Computed values

reaction Ir(EtCp)(cod)* + O* → Ir(cyclo[CH2CH2CHCHCH2CHCHCH])(EtCp)* + OH* on Ir(100), cod: 1,5-cyclooctadiene / rev-vdW-DF2 (remark: this method missed its lab check) / activation energy Ea (reference: reactants adsorbed separately) 1.06 eV